Calculated properties

Ga vacancy near the interface between Al2O3 and Ga-terminated GaAs(001), site 6.1 Å inside GaAs from interface 1, where the upper (001) face of GaAs, terminated by cations, meets Al2O3, with 4 As nearest neighbours
functional: HSE06
remark: one site in one model; a metastable level; the defect moves or rebonds away from this site; not converged with the cell's size; a broken-symmetry spin state; this method missed its lab check; includes rebonding
vertical transition level relative to the valence band maximum of GaAs, q = 0 → -1: 1.38 eV
ionic relaxation energy in charge state -1 after a vertical transition from charge state 0: 1.06 eV
ΔQ (0/-1): 20.4 amu^½ Å

interstitial H near the HfO2/Ga-terminated GaAs(001) interface, 2.5 Å into the GaAs from interface 2, the lower cation-terminated (001) face of GaAs against HfO2, bonded to 1 As at charge +1, bonded to 1 Ga at charge -1
functional: HSE06
remark: one site in one model; a metastable level; this method missed its lab check; includes rebonding
vertical transition level relative to the valence band maximum of GaAs, q = 0 → -1: 1.81 eV
ionic relaxation energy in charge state -1 after a vertical transition from charge state 0: 1.56 eV
ΔQ (0/-1): 12.5 amu^½ Å